Computed values

HISS predicts that a neutral V-on-Ti antisite (site 1 of 2) in Ti3VMn4 (P4/mmm) (32-atom cell) (remark: doubtful: the average over energy may be far from the value at the Fermi level itself, and can even change the other way) has a density of states within about 0.4 eV of the Fermi level of 0.843 states/eV per atom. BEEF-vdW gives neutral antisite Si on the Ti sublattice (site 1 of 2) in Ti₂VSi₃ (Amm2) (36-atom simulation cell, with respect to the elemental phases) (remark: doubtful: it includes the strain energy of another functional's geometry) a defect formation energy of 0.80 eV. HSEsol gives a (110) film of Ti₄AgZn (approximately 8 Å thick) a computed band gap of 0.00 eV. PET-OMAD-S+D3(BJ) (machine-learned potential) predicts that a sheet of Sn₄PtS₅Se₅ (Cm) (2-layer slab) has a cleavage energy of 0.60 J/m2. HSE06 gives Y₆AsP₄Bi (C2/m) (remark: doubtful: it includes the strain energy of another functional's geometry) an energy of formation of -1.68 eV/atom. PBEsol predicts that a (1 1 0)-oriented surface of Hf₃SiC (Cmcm) (9.7 Å thick) has a surface energy of 2.70 J/m2. r2SCAN gives a neutral O monovacancy (next to 4 Sc) in strontium scandate (Cmcm) (supercell of 42 atoms) a computed widest gap near the Fermi level of 2.358 eV and a computed gap between filled and empty levels of 0.609 eV. HSE06 gives a (11-20)-oriented surface of YNi₄ZnSn₂ (R-3m) (10.5 Å thick) a work function of 4.37 eV. GW (G₀W₀@r²SCAN) gives a (1 0 0)-oriented surface of NaLiTe (P4/nmm) (11.2 Å thick) a computed band gap of 3.80 eV. rVV10 predicts that I on the S site (next to 1 Mo and 2 Nb) in NbMo₂ReS₈ (Pmm2) (1-in-16 replacement) has a substitution energy of 0.80 eV. r2SCAN predicts that a neutral O monovacancy in Ir₂HgO₆ (P-31m) (supercell of 27 atoms) has a mean outward shift of the defect site's first shell of neighbours of -0.122 Å and a largest shift of a host atom of 1.111 Å. PBEsol gives Ca₃PtGa₃Sn₂ (P-62m) a bulk modulus of 61 GPa.